Nd3Ni2Sb3O14 (space group C2), temperature: 300 by Boltzmann equation in PET-OMat, on a structure that the potential relaxed and DFT didn't → mean width of the phonons, as a share of their frequency, at 300 K by the Boltzmann equation in a learned potential 2.91 %, share of the lattice thermal conductivity that is tunnelling between modes at 300 K by the Boltzmann equation in a learned potential 15.50 %, share of the heat-carrying phonons' scattering that is by four-phonon collisions at 300 K by the Boltzmann equation in a learned potential 6.2 %, free path beyond which half of the heat is carried at 300 K by the Boltzmann equation in a learned potential 35.6 nm
Cs2BaW2O8 (space group C2/c), temperature: 300 by Boltzmann equation in PET-MAD, on a structure that the potential relaxed and DFT didn't → mean width of the phonons, as a share of their frequency, at 300 K by the Boltzmann equation in a learned potential 11.93 %
Cs2HgCd2Te3S (space group C2), temperature: 300 by Boltzmann equation in PET-MAD, on a structure that the potential relaxed and DFT didn't → mean width of the phonons, as a share of their frequency, at 300 K by the Boltzmann equation in a learned potential 18.41 %
Ba3Ni2O6 (space group R-3c), temperature: 300 by Boltzmann equation in PET-OMat, on a structure that the potential relaxed and DFT didn't → mean width of the phonons, as a share of their frequency, at 300 K by the Boltzmann equation in a learned potential 4.83 %, share of the lattice thermal conductivity that is tunnelling between modes at 300 K by the Boltzmann equation in a learned potential 14.57 %, share of the heat-carrying phonons' scattering that is by four-phonon collisions at 300 K by the Boltzmann equation in a learned potential 7.6 %, free path beyond which half of the heat is carried at 300 K by the Boltzmann equation in a learned potential 21.2 nm
VF2 (space group Pmn2_1), temperature: 300 by Boltzmann equation in PET-OMat, on a structure that the potential relaxed and DFT didn't → mean width of the phonons, as a share of their frequency, at 300 K by the Boltzmann equation in a learned potential 1.20 %, share of the lattice thermal conductivity that is tunnelling between modes at 300 K by the Boltzmann equation in a learned potential 5.00 %, share of the heat-carrying phonons' scattering that is by four-phonon collisions at 300 K by the Boltzmann equation in a learned potential 9.0 %, free path beyond which half of the heat is carried at 300 K by the Boltzmann equation in a learned potential 23.8 nm
MnPdPt2O6 (space group Cmmm), temperature: 300 by Boltzmann equation in PET-OMat, on a structure that the potential relaxed and DFT didn't → mean width of the phonons, as a share of their frequency, at 300 K by the Boltzmann equation in a learned potential 0.66 %, share of the lattice thermal conductivity that is tunnelling between modes at 300 K by the Boltzmann equation in a learned potential 0.49 %, share of the heat-carrying phonons' scattering that is by four-phonon collisions at 300 K by the Boltzmann equation in a learned potential 5.0 %, free path beyond which half of the heat is carried at 300 K by the Boltzmann equation in a learned potential 116.3 nm
Zn2SnO4 (space group R-3), temperature: 300 by Boltzmann equation in PET-MAD, on a structure that the potential relaxed and DFT didn't → mean width of the phonons, as a share of their frequency, at 300 K by the Boltzmann equation in a learned potential 8.48 %
Cs2HgSiTe4 (space group C2/c), temperature: 300 by Boltzmann equation in PET-MAD, on a structure that the potential relaxed and DFT didn't → mean width of the phonons, as a share of their frequency, at 300 K by the Boltzmann equation in a learned potential 16.45 %
Rb2BaSnTe4 (space group P2_12_12_1), temperature: 300 by Boltzmann equation in PET-MAD, on a structure that the potential relaxed and DFT didn't → mean width of the phonons, as a share of their frequency, at 300 K by the Boltzmann equation in a learned potential 10.79 %
Y2Hf2PO2N2Cl (space group P-3m1), temperature: 300 by Boltzmann equation in PET-MAD, on a structure that the potential relaxed and DFT didn't → mean width of the phonons, as a share of their frequency, at 300 K by the Boltzmann equation in a learned potential 13.30 %
Cs4Si4Te3S7 (space group P213), temperature: 300 by Boltzmann equation in PET-MAD, on a structure that the potential relaxed and DFT didn't → mean width of the phonons, as a share of their frequency, at 300 K by the Boltzmann equation in a learned potential 8.74 %
calcite-type CrBO3, temperature: 300 by Boltzmann equation in PET-OMat, on a structure that the potential relaxed and DFT didn't → mean width of the phonons, as a share of their frequency, at 300 K by the Boltzmann equation in a learned potential 0.51 %, share of the lattice thermal conductivity that is tunnelling between modes at 300 K by the Boltzmann equation in a learned potential 0.89 %, share of the heat-carrying phonons' scattering that is by four-phonon collisions at 300 K by the Boltzmann equation in a learned potential 3.3 %, free path beyond which half of the heat is carried at 300 K by the Boltzmann equation in a learned potential 81.4 nm
NiGe(BO3)2 (space group R-3), temperature: 300 by Boltzmann equation in PET-OMat, on a structure that the potential relaxed and DFT didn't → mean width of the phonons, as a share of their frequency, at 300 K by the Boltzmann equation in a learned potential 1.00 %, share of the lattice thermal conductivity that is tunnelling between modes at 300 K by the Boltzmann equation in a learned potential 1.76 %, share of the heat-carrying phonons' scattering that is by four-phonon collisions at 300 K by the Boltzmann equation in a learned potential 3.9 %, free path beyond which half of the heat is carried at 300 K by the Boltzmann equation in a learned potential 42.9 nm
PtVO4 (space group C2/m), temperature: 300 by Boltzmann equation in PET-OMat, on a structure that the potential relaxed and DFT didn't → mean width of the phonons, as a share of their frequency, at 300 K by the Boltzmann equation in a learned potential 0.90 %, share of the lattice thermal conductivity that is tunnelling between modes at 300 K by the Boltzmann equation in a learned potential 0.45 %, share of the heat-carrying phonons' scattering that is by four-phonon collisions at 300 K by the Boltzmann equation in a learned potential 3.5 %, free path beyond which half of the heat is carried at 300 K by the Boltzmann equation in a learned potential 123.6 nm
NaCdCl3 (space group Pnma), temperature: 300 by Boltzmann equation in PET-MAD, on a structure that the potential relaxed and DFT didn't → mean width of the phonons, as a share of their frequency, at 300 K by the Boltzmann equation in a learned potential 18.80 %
Ag3Cd3GaS6 (space group P2_13), temperature: 300 by Boltzmann equation in PET-MAD, on a structure that the potential relaxed and DFT didn't → mean width of the phonons, as a share of their frequency, at 300 K by the Boltzmann equation in a learned potential 17.91 %